Simulation summary

Within r2SCAN+rVV10//rev-vdW-DF2, the reaction HMe-amd* → Me-amd* + H* on Rh(111) (HMe-amd: N,N'-dimethylacetamidine, Me-amd: N,N'-dimethylacetamidinate) (remark: not checked against measurements; the slab's lower magnetic state isn't used) is found to have a reaction energy (each species adsorbed separately) of -0.07 eV.
a substrate-free HfO<sub>2</sub> film 6 cation layers thick, cut parallel to the (001) plane of the monoclinic P21/c crystal (with 1 NH3 taken up on each face per 26 Å² cell) was studied in one-shot HSE06 on r2SCAN+rVV10 orbitals and geometries (remark: not checked against measurements; sensitive to the arrangement of H; the k-mesh can miss a band edge), where its electron affinity (from the bulk band edge, face with the higher vacuum level) equals 1.50 eV and its electron affinity (from the bulk band edge, face with the lower vacuum level) equals 1.33 eV.
Within DFT (r2SCAN), As_Au at the unstable stacking fault along the 1/6[11-2] slip path on (111) in gold (Fm-3m, #225) is found to have a Bader charge of As (on the site nearest the fault plane) of 0.22 e, a distance from As to its nearest atom (on the site nearest the fault plane) of 2.748 Å, a Bader charge of As (far from the fault) of 0.22 e, a distance from As to its nearest atom (far from the fault) of 2.921 Å and a relaxation volume (far from the fault) of 1.8 Å³.
the reaction H2* + Br* → HBr* + H* on Mo(110) precovered with 3.6 Br per nm² (1.12 nm² cell) was studied in harmonic transition-state theory on optB88-vdW//rev-vdW-DF2 (remark: the same calculation in rev-vdW-DF2 missed its lab check on clean surfaces' barriers; no saddle was found on the path), where its log10 of the forward rate constant in s⁻¹ (200 °C, per site at unit coverages) equals -6.1, its log10 of the forward rate constant in s⁻¹ (300 °C, per site at unit coverages) equals -2.6, its log10 of the forward rate constant in s⁻¹ (400 °C, per site at unit coverages) equals -0.2 and its log10 of the backward rate constant in s⁻¹ (300 °C, per site at unit coverages) equals 9.0.
A native O interstitial neighboring a substitutional Ge impurity at the Si site in alpha-quartz silica (charge -1, spin 1/2, about C1 symmetry, nucleus: O with 1 Si at 1.60 Å and 1 Ge at 1.76 Å, 2.65 Å from the atom with the most spin) was studied in r2SCAN on HSE06 geometries, where its quadrupole coupling eQVzz/h of ¹⁷O equals -6.26 MHz and its net spin on the atom (in its Voronoi cell) equals -0.004 electrons.
A vacancy of O in HfZrO4 (Pc) (polar orthorhombic phase, Hf and Zr in alternate (001) planes, charge +1, spin 1/2, on the O site with 1 Hf and 2 Zr at a mean 2.11 Å, about C1 symmetry, nucleus: Zr with 6 O at 2.10 to 2.22 Å, with the most spin) was studied in hybrid DFT (HSE06) (remark: the isotropic part is numerically unsure by about 3 MHz; the isotropic part lacks core polarization), where its principal ⁹¹Zr hyperfine value (smallest in size) equals -106 MHz, its principal ⁹¹Zr hyperfine value (middle in size) equals -109 MHz and its principal ⁹¹Zr hyperfine value (largest in size) equals -152 MHz.
Within CCSD(T)//ωB97X-D3(BJ), the gas-phase dissociative ionization e⁻ + Ta(OH) → Ta⁺ + OH + 2 e⁻ (remark: not checked against measurements; spin-contaminated; an atom's spin-orbit lowering may be too small) is found to have a thermochemical threshold energy at 0 K of 12.43 eV.
Within a collision-limit estimate on ωB97M(2)//PBE0-D3(BJ), the gas-phase reaction LaCp2(SMe) → LaCp2 + SMe (remark: not checked against measurements) is found to have a log10 of an upper bound on the high-pressure rate constant in s⁻¹ (200 °C) of -22.6, a log10 of an upper bound on the high-pressure rate constant in s⁻¹ (300 °C) of -15.6 and a log10 of an upper bound on the high-pressure rate constant in s⁻¹ (400 °C) of -10.6.
A H interstitial defect neighboring a substitutional F impurity at the O site in alpha-aluminum oxide (R-3c, #167) (charge -2, C1 symmetry, local vibrational mode: the 3rd highest of 3, a bend or wag of H across its bonds to Al and Al) was studied in DFT (r2SCAN), where its harmonic wavenumber equals 1003 cm-1 and its harmonic wavenumber (80-site cell, one k-point) equals 1010 cm-1.
rhodium silicide (Pnma, #62) (0.2 at.% excess Si) was studied in r2SCAN + transition-state theory with r2SCAN vibrations (remark: this method missed its lab check on diffusion in compounds; a lower path may exist), where its Arrhenius activation energy at 300 °C of the net-transport (not tracer) diffusivity of Rh (along c) equals 2.92 eV, its log10 of the net-transport (not tracer) diffusivity of Rh in cm²/s at 100 °C (along c) equals -44.6, its log10 of the net-transport (not tracer) diffusivity of Rh in cm²/s at 300 °C (along c) equals -30.8, its log10 of the net-transport (not tracer) diffusivity of Rh in cm²/s at 400 °C (along c) equals -27.0, its prefactor of the net-transport (not tracer) diffusivity of Rh (along c) equals 8e-06 cm²/s and its activation volume of the net-transport (not tracer) diffusivity of Rh (along c) equals 1.20 atomic volumes.
Within transition-state theory on rev-vdW-DF2//r2SCAN+rVV10, the etch step *ReBr + *Br → ReBr2(g) (the Re is an adatom, and takes Br from the terrace) on Re(0001) + 3.8 Br nm⁻² (terrace) (1.05 nm² cell) (remark: not checked against measurements; a higher saddle may lie on the way; the products lie above the transition state) is found to have a log10 of the rate constant of crossing the barrier in s⁻¹ (25 °C) of 5.8, a log10 of the rate constant of crossing the barrier in s⁻¹ (250 °C) of 8.7 and a log10 of the rate constant of crossing the barrier in s⁻¹ (600 °C) of 10.3.
gaseous RuO2F (name: fluorodioxoruthenium) was studied in binary-encounter-Bethe (BEB) theory on Hartree-Fock orbitals with an ωB97M-V threshold (remark: not checked against measurements; its ionization threshold is unsure; Hartree-Fock's electronic state may differ from DFT's), where its total electron-impact ionization cross section at 12 eV equals 0.0363 Å², its total electron-impact ionization cross section at 15 eV equals 0.312 Å², its total electron-impact ionization cross section at 20 eV equals 1.26 Å², its total electron-impact ionization cross section at 30 eV equals 3.50 Å², its total electron-impact ionization cross section at 50 eV equals 5.81 Å² and its total electron-impact ionization cross section at 70 eV equals 6.74 Å².
Within LAK on r2SCAN geometries, a Ga atom (bonded to 5 O at 1.89 to 1.99 Å) in melt-quenched amorphous InGaZnO<sub>4</sub> (quench rate 3 K/ps) (defect-free, quenched sample 8) (remark: such values missed their lab check; a learned potential made the glass) is found to have a quadrupole coupling C_Q of ⁷¹Ga of 4.3 MHz.
the reaction Si2H6* + Br* → SiH3SiH2* + HBr* on Si-terminated C54-TiSi2(111) precovered with 8.8 Br per nm² (1.36 nm² cell) was studied in rev-vdW-DF2 (remark: this method missed its lab check on clean surfaces' barriers; the surface itself rearranges; an adsorbed state may be short-lived; the layer rearranges into a higher form than its reference, and a lower one may exist; the layer has a lower arrangement that the search missed; the barrier may be too high, as the path starts above the reactants' lowest state; the layer rearranges into a lower form than its reference; the search may have missed a lower arrangement of the layer; may include a further rebuilding of the surface; the layer is metastable), where its reverse activation barrier from the separately adsorbed products equals 0.80 eV.
Within ωB97M-V//ωB97X-D3(BJ), the gas-phase dissociation GaMe3(OH2) → GaMe2(OH2) + CH3 (remark: not checked against measurements) is found to have a bond dissociation energy at 0 K of 3.32 eV.
The reaction [C4H10O3P]* + Ru(tmm)(CO)3 → [C4H10O3P]Ru(tmm)(CO)2* + CO (Ru(tmm)(CO)3 = tricarbonyl(trimethylenemethane)ruthenium) at a full inhibitor layer of butylphosphonic acid (bound by BuPO3H2 + OH* → PC4H10O3* + H2O; 3.4 per nm²), less one molecule per cell, on amorphous TiO<sub>2</sub> film surface with an areal OH density of 4.1/nm² (1.46 nm² cell) was studied in r2SCAN+rVV10 (remark: not checked against measurements; one patch of a glass that a learned potential made; the reference layer relaxed to a lower form), where its reaction energy (from the separated reactants to the separated products) equals 0.98 eV.
the wet-etch step in which aqueous HF<sub>2</sub>⁻ breaks the Si-H bond of SiGe (modeled as the cluster Si(GeH<sub>3</sub>)F<sub>2</sub>-H) (3 further explicit waters, etchant at 1 mol/L, associative path) was studied in LC-ωPBE-D3(BJ)/SMD//B3LYP-D4 (remark: this method missed its lab check), where its Gibbs energy barrier at 25 °C (largest rise from the reactants or any minimum reached first) equals 37.3 kJ/mol and its log10 of the Eyring rate per bond in s⁻¹ (25 °C, 1 mol/L of etchant) equals 6.3.
A substitutional As impurity at the Ge site in cristobalite-like germanium diselenide (I-42d, #122) (with the pure elements as reservoirs) was studied in r2SCAN+rVV10 with HSE06 band edges (remark: not checked against measurements), where its formation energy with Fermi level in mid gap equals 1.48 eV and its most stable charge with Fermi level in mid gap equals -1 e.
Within one-shot HSE06 on r2SCAN+rVV10 orbitals and geometries, a substrate-free HfO<sub>2</sub> film 6 cation layers thick, cut parallel to the (-111) plane of the monoclinic P21/c crystal (bare, doped with 2 Lu for Hf and 1 O vacancy per 44 Å² cell, dopants in the outermost cation layer) (remark: not checked against measurements; the k-mesh can miss a band edge; 4f levels left out) is found to have an ionisation energy (face near the dopants) of 6.70 eV, an ionisation energy (far face) of 7.59 eV, an electron affinity (face near the dopants) of 1.55 eV, an electron affinity (far face) of 2.44 eV and a computed band gap (counting any surface states) of 5.15 eV.
a single Ir adatom at a B step (with a triangular microfacet), with Ti in every second site of its edge, of Ir(111) was studied in transition-state theory on RPBE with r2SCAN+rVV10's prefactor (remark: the same calculation in r2SCAN+rVV10 missed its lab check on barriers; the adatom is metastable, as it's lower once it enters or rearranges the surface; the added element's arrangement is assumed; the prefactor is assumed, and may be tenfold off), where its rate per path of descending the step by exchange (25 °C) equals 1.6e+09 s⁻¹, its rate per path of descending the step by exchange (100 °C) equals 7.1e+09 s⁻¹, its rate per path of descending the step by exchange (250 °C) equals 3.8e+10 s⁻¹ and its rate per path of descending the step by exchange (400 °C) equals 9.8e+10 s⁻¹.
Ti<sub>3</sub>B<sub>4</sub> (Immm, #71) (r2SCAN structure, axes a < b < c) was studied in HSE06 + Boltzmann transport with a constant mean free path (remark: the same calculation in r2SCAN missed its lab check; so anisotropic that a polycrystal's value can lie far from the mean), where its ordinary weak-field Hall coefficient at 295 K (negative if electron-like) (field along a) equals 5.32 ×10⁻¹⁰ m³/C, its ordinary weak-field Hall coefficient at 295 K (negative if electron-like) (field along b) equals 1.10 ×10⁻¹⁰ m³/C, its ordinary weak-field Hall coefficient at 295 K (negative if electron-like) (field along c) equals -0.402 ×10⁻¹⁰ m³/C and its ordinary weak-field Hall coefficient at 295 K (negative if electron-like) (averaged over directions) equals 2.00 ×10⁻¹⁰ m³/C.
the gas-phase dissociative electron attachment e⁻ + disilazane → NSi2H6⁻ + H was studied in PBE0-D3(BJ)//ωB97X-D3(BJ) (remark: not checked against measurements), where its thermochemical threshold energy at 0 K equals 1.65 eV.
Interstitial Zn in beta-Si3N4 (P63/m) was studied in DD-RSH-CAM (remark: a lower state may be missing; this method missed its lab check on levels), where its zero phonon line (electron capture at charge +2) equals 3.59 eV, its relaxation energy (electron capture at charge +2) equals 1.11 eV, its mean phonon energy (electron capture at charge +2) equals 71 meV, its lower bound on the Huang Rhys factor (electron capture at charge +2) equals 15.7, its classical barrier to nonradiative capture (electron capture at charge +2) equals 1.39 eV and its emission peak if radiative (electron capture at charge +2) equals 2.48 eV.
Within DFT-PBEsol, a single Cu adatom on Cu(100) under 1.5% biaxial compressive strain (remark: not checked against measurements) is found to have a hopping diffusion barrier in the easiest direction of 0.586 eV and a barrier for exchange with a surface atom of 1.077 eV.